With PBEsol, we obtain for the (11-20) surface of Sn3C2Ge (space group P3m1) (7.6 Å film) a surface energy σ of 0.87 J/m².

With PBE, we obtain for ScNbInC(10-10) (space group P6_3mc) (8.4 Å thick layer) a surface energy σ of 2.03 J/m².